Computed values

Cd7Se5Te2 in R3m, In substituting for Cd (site 7 of 7), 1 in 21 by GGA-PBEsol => substitution energy E<sub>sub</sub> 0.65 eV
RbCuO2 in Cmcm, (100) surface, 9.7 Å film by r2SCAN meta-GGA => ionization energy 3.56 eV
BiSb3Te3 in C2/m by MN15 (remark: doubtful) => calculated widest gap in the density of states around E<sub>F</sub> 0.485 eV, calculated energy gap between occupied and unoccupied states 0.485 eV
ordered Hf<sub>0.2</sub>Ti<sub>0.8</sub>C in I4/mmm by r2SCAN meta-GGA => electronic density of states near the Fermi level (within about 0.4 eV) 0.140 states/eV per atom
PtCu<sub>3</sub>Zn<sub>4</sub> in Pmma, Zn<sub>Pt</sub><sup>×</sup> center, 32-atom cell, chemical potentials of the pure elements by HSE06 hybrid DFT (remark: doubtful: it includes the strain energy of another functional's geometry) => defect formation energy 1.37 eV
Ti<sub>3</sub>Co<sub>2</sub>Cu(10-10) in P-3m1, d<sub>slab</sub> = 14.5 Å by GGA-PBEsol => electronic density of states near the Fermi level (within about 0.2 eV) 1.103 states/eV per atom, spin polarization P close to the Fermi level 0.55 %, highest spin moment of any atom 0.070 μ_B
VWSn(101) in I4/mmm, d<sub>slab</sub> = 6.2 Å by r2SCAN+SOC => calculated energy gap 0.00 eV
ScInS<sub>3</sub>, V<sub>S</sub><sup>×</sup> center (next to 1 In and 2 Sc) in a sheet, 20 atoms/cell by BLYP (remark: doubtful) => ionization energy 5.92 eV
AgZn<sub>2</sub>GaS<sub>4</sub>(100) in I-42m, d<sub>slab</sub> = 11.0 Å by r2SCAN meta-GGA => CBM depth below vacuum 4.57 eV
La<sub>6</sub>RhSn<sub>2</sub>(10-10) in P-62m, d<sub>slab</sub> = 7.3 Å by GGA-PBEsol => WF 2.85 eV
NbPd14Al in P4/mmm by SOGGA => electronic density of states near the Fermi level (within about 0.4 eV) 1.019 states/eV per atom
ScAsTe in P4/nmm by PET-MAD-S 1.6 (machine-learned potential) => isotropic shear modulus μ (Hill approximation) 36.74 GPa, E<sub>Hill</sub> 93.46 GPa, elastic constant C<sub>11</sub> 125.4 GPa, elastic constant C<sub>12</sub> 62.27 GPa, elastic constant C<sub>13</sub> 43.32 GPa, elastic constant C<sub>33</sub> 84.97 GPa
Ni6Au2SnPb11 in Pm by HSE06 hybrid DFT => electronic density of states near the Fermi level (within about 0.4 eV) 0.385 states/eV per atom
Ru2Cu7Al3 in P3m1, neutral Cu vacancy (next to 3 Al and 8 Cu), 36-atom cell by GGA-PBEsol => electronic density of states near the Fermi level (within about 0.4 eV) 0.504 states/eV per atom
Nb<sub>14</sub>VSn in P4/mmm, Mo<sub>Nb</sub> center (site 3 of 5), 1 out of 28 by optB88-vdW (remark: doubtful: it includes the strain energy of another functional's geometry) => substitution energy E<sub>sub</sub> -0.09 eV
ordered Sc<sub>0.875</sub>Al<sub>0.125</sub>N in P2/m by DD-r2SCANH => calculated widest gap in the density of states around E<sub>F</sub> 1.123 eV, calculated energy gap between occupied and unoccupied states 1.123 eV
In<sub>6</sub>GaP<sub>4</sub>As<sub>3</sub> in Cm, V<sub>As</sub><sup>×</sup> center (site 1 of 3), 28 atoms/cell by GGA-PBEsol (remark: doubtful: it relaxed to a cell whose proportions differ from the given one's by over 8%) => calculated energy gap between occupied and unoccupied states 0.000 eV
ordered GeSe<sub>0.25</sub>Te<sub>0.75</sub> in Cm, V<sub>Te</sub><sup>×</sup> center (site 2 of 2), 24 atoms/cell by HSE06 hybrid DFT => calculated widest gap in the density of states around E<sub>F</sub> 0.589 eV, calculated energy gap between occupied and unoccupied states 0.589 eV
Ge<sub>4</sub>Si<sub>3</sub> in I-4m2, V<sub>Ge</sub><sup>×</sup> center (site 5 of 5), 70-atom host supercell, Si-rich regime by GGA-PBEsol => defect formation energy 2.43 eV
Ru<sub>5</sub>Sn<sub>7</sub> in I4mm, Bi<sub>Sn</sub> center (site 3 of 3), 14.3% Bi doping by r2SCAN meta-GGA (remark: doubtful: the average over energy may be far from the value at the Fermi level itself, and can even change the other way) => electronic density of states near the Fermi level (within about 0.4 eV) 0.655 states/eV per atom
Tl<sub>2</sub>ZrBr<sub>6</sub>, slab model of the (001) surface, thickness ≈ 12 Å, indices referred to the ordered cell, I substituted for the outermost Br by N12-SX => calculated energy gap 3.41 eV
W2MoCo3 in Pmm2, (110) surface, 4.3 Å film by r2SCAN meta-GGA => electronic density of states near the Fermi level (within about 0.2 eV) 1.006 states/eV per atom
ordered Ge<sub>0.75</sub>Si<sub>0.25</sub>(010) in Pmm2, H-capped slab of thickness 13.0 Å by HSE06 hybrid DFT => calculated direct band gap 0.997 eV
CuGa<sub>5</sub>O<sub>8</sub> in F-43m, H<sub>i</sub><sup>×</sup> center, 28-atom cell, chemical potentials of the pure elements by GGA-PBEsol => defect formation energy 0.90 eV
SrSbS2I in P21/m, (010) surface, 7.9 Å film by HSE06 hybrid DFT => calculated energy gap 2.66 eV
CaPdTeO<sub>6</sub> in P312 by r2SCAN+D3(BJ)-ATM => volume 12.8 Å³ per atom
InAl<sub>2</sub>N<sub>3</sub> in Imm2 by r2SCAN meta-GGA => volume 11.9 Å³ per atom
MoRuNi in P21/m, (010) surface, 10.6 Å film by PET-OMat-S (machine-learned potential) => specific surface energy 2.37 J/m²
MgAgCuIn in F-43m, Zn<sub>In</sub> center, 1 out of 8 by DFT-LDA => electronic density of states near the Fermi level (within about 0.4 eV) 0.223 states/eV per atom
Ag4Cu in C2/m by r2SCAN meta-GGA => shortest interatomic distance 2.458 Å
Sr<sub>3</sub>Zn<sub>3</sub>Al in P-1, V<sub>Sr</sub><sup>×</sup> center (15-fold site), 28-atom cell, chemical potentials of the pure elements by rev-vdW-DF2 (remark: doubtful: it includes the strain energy of another functional's geometry) => defect formation energy 2.10 eV
A15 Ti<sub>3</sub>Au by PBEsol+DMFT => largest lasting magnetic moment of any d shell in the paramagnetic regime 0.186 μ_B, highest instantaneous on-site magnetic moment of the d electrons 1.667 μ_B